Calculated properties

DFT-PBEsol predicts that BaGa2GeO6 (R-3) has a volume of 13.8 Å³/atom. HSE12s+SOC predicts that GaSnBi2 (Fm-3m) has a calculated band gap of 0.00 eV. DFT-r2SCAN predicts that Sr2LuInTe4 (P2/m) (P2/m order with 46% unlike pairs) has a volume of 34.9 Å³/atom. DFT (LDA) gives intermetallic Cu4PdSn (C2) a density of states within about 0.2 eV of the Fermi level of 0.328 states/eV per atom. DFT-r2SCAN gives ordered Ru2Si0.5Ge0.5 (Pmn2_1) a density of states within about 0.4 eV of the Fermi level of 0.784 states/eV per atom, a shear modulus (Hill average) of 103.9 GPa, a Young's modulus (Hill average) of 275.8 GPa, a Poisson's ratio (Hill average) of 0.327, a longitudinal speed of sound in a polycrystal of 6.218 km/s and a transverse speed of sound in a polycrystal of 3.153 km/s. DFT-PBEsol predicts that intermetallic WCu8 (I4/mmm) has a lowest optical phonon at the zone centre (negative if imaginary) of -62.43 cm⁻¹. DFT-HSE06 gives intermetallic BaAg2Ga (R-3m) (remark: doubtful: it includes the strain energy of another functional's geometry) a formation energy of -0.26 eV/atom. CHGNet 0.3.0+D3(BJ) (machine-learned potential) predicts that C4H11NO2S (Pmn2_1) (under +2.25% shear between [100] and [001]) has an energy relative to the unstrained cell of 0.137 meV/atom and a shear stress of 0.274 GPa. DFT-HSE06 predicts that intermetallic FeCo4Pt (F-43m) (remark: doubtful: the run may have ended in a false, metastable or unconverged electronic or spin state) has a lowest optical phonon at the zone centre (negative if imaginary) of -244.1 cm⁻¹. DFT (LDA) predicts that lead magnesium selenide (PbMgSe2) (P4/mmm) has a calculated band gap of 0.00 eV. DFT-r2SCAN predicts that Cu2WS5 (C2/m) has a mean distance from the S site to its first shell of neighbours of 2.300 Å. DFT-PBEsol predicts that platinum palladium silicide (PtPdSi) (F-43m) has a density of states within about 0.2 eV of the Fermi level of 0.464 states/eV per atom, a mean Fermi velocity of 6.296 10⁵ m/s and an energy relative to the Pnma structure of 48.56 meV/atom. LAK gives intermetallic Mg7Tl (P-6m2) a density of states within about 0.2 eV of the Fermi level of 0.364 states/eV per atom. MACE-MPA-0 (machine-learned potential) gives rubidium hafnium selenide (Rb4HfSe4) (I-42m) a volume of 50.5 Å³/atom. DFT-r2SCAN gives lanthanum cerium copper silicide (LaCeCu2Si2) (P-6m2) a density of states within about 0.4 eV of the Fermi level of 0.712 states/eV per atom, a spin polarisation near the Fermi level of 37.74 % and a largest spin moment on one atom of 0.910 μB. PET-OMAD-S (machine-learned potential) predicts that potassium thallium calcium bromide (KTlCa2Br6) (R3) has a lowest optical phonon at the zone centre (negative if imaginary) of 37.92 cm⁻¹. DFT-HSE06 gives Al2B6N5P3 (P3m1) (-1% axial strain in the [1-100] direction) a calculated band gap of 0.82 eV. DFT-PBEsol gives intermetallic Ba4CuAuBi2 (P4/mmm) an elastic constant C44 of 13.89 GPa, a Poisson's ratio (Hill average) of 0.290, a longitudinal speed of sound in a polycrystal of 2.717 km/s, a transverse speed of sound in a polycrystal of 1.477 km/s and an elastic Debye temperature of 150.4 K. DFT-HSE06 gives YPd4Cu2Si (R-3m) (+0.75% biaxial strain in the (0001) plane) a density of states within about 0.2 eV of the Fermi level of 0.371 states/eV per atom, an energy relative to the unstrained cell of 1.184 meV/atom and a mean in-plane stress, positive in tension of 1.609 GPa. DFT-r2SCAN gives C4H10Cl2N6O4Zn (P2_1/c) (at 2 gigapascals) a lowest optical phonon at the zone centre (negative if imaginary) of 44.90 cm⁻¹, a mean electronic relative permittivity of 2.825 and a long-wavelength refractive index (mean over directions) of 1.681. rev-vdW-DF2 predicts that BTe (Fmm2) (under +1.12% shear between [010] and [100]) has an energy relative to the unstrained cell of 0.136 meV/atom and a shear stress of 0.185 GPa. PET-OMat-S (machine-learned potential) gives intermetallic Co2Rh3Al4 (Pmmm) a volume of 16.4 Å³/atom. SOGGA11-X predicts that Br2PdS6 (P-1) (+1% axial strain in the [001] direction) has a calculated band gap of 4.02 eV. DFT-PBEsol predicts that cesium lithium chromium hydride (Cs2LiCrH6) (P-3m1) (ferromagnetic) has a formation energy of -0.24 eV/atom.